First-principles data

PBEsol run on PtIr8 in C2/m finished: volume = 14.2 Å³/atom
PBEsol run on Na5GaGe2 in P21/m, (100) surface, 11.1 Å film finished: surface energy = 0.36 J/m2
DD-r2SCANH run on Hg2K2SO3Cl4 in P21/m, neutral oxygen vacancy (2-fold site), 24-atom supercell finished: theoretical widest gap near the Fermi level = 3.765 eV, theoretical gap between filled and empty levels = 3.765 eV
mBEEF run on HfYP2 in R-3m, (11-20)-oriented surface, 7.6 Å thick film finished: work function = 3.74 eV
HSE06 run on InPd2BaGe in P4/nmm, (100)-oriented surface, 9.0 Å thick film (remark: doubtful: it includes the strain energy of another functional's geometry) finished: surface energy = 0.74 J/m2
PBEsol run on Zn2Ag6Au, (110)-oriented film, thickness t ≈ 11 Å (ordered-cell indices), Pd substitution at the outermost Ag sites finished: mean distance to the nearest neighbour = 2.609 Å, height between the outermost atoms = 10.36 Å, distance from a replaced site to the nearest atom of the rest of the film = 2.460 Å
r2SCAN run on FeRuTi6, (100)-oriented film, ~11 Å thick ({110} of the parent tetragonal lattice), outermost Fe replaced by Ni finished: work function = 4.17 eV
PET-MAD-S 1.6 (machine-learned potential) run on Zr2TaGe6 in C222 finished: bulk modulus = 114 GPa
PBEsol run on V in Im-3m, substitutional titanium, substitution level 1/32 finished: substitution energy = 0.29 eV
HSE06 run on Mn5Si3-type Y5Si3, palladium on the yttrium site (8-fold site), 10% Pd-doped finished: density of states within about 0.4 eV of the Fermi level = 0.400 states/eV per atom
LDA run on HfNAt, oxygen on the nitrogen site in a sheet, substitution level 1/8 (remark: doubtful: it includes the strain energy of another functional's geometry) finished: substitution energy = -1.78 eV
AM05 run on Sn2Rb2O3 in R-3m, bismuth on the tin site, 25% Bi-doped (remark: doubtful) finished: net spin moment of the cell = 0.257 μB, largest spin moment on one atom = 0.102 μB
HSE06 run on Mg4Pt2Ga3 in C2/m finished: density of states within about 0.2 eV of the Fermi level = 0.205 states/eV per atom
r2SCAN run on Hf3Zr3AlBi2 in P-62m, neutral Al-on-Bi antisite, 27-atom cell finished: mean outward shift of the defect site's first shell of neighbours = -0.081 Å, largest shift of a host atom = 0.092 Å
TPSS run on Li3As in P63/mmc, neutral argon at an interstitial site, supercell of 24 atoms, under arsenic-rich conditions finished: defect formation energy = 2.50 eV
rVV10 run on SnTa2Te6 in C2/m finished: volume = 30.2 Å³/atom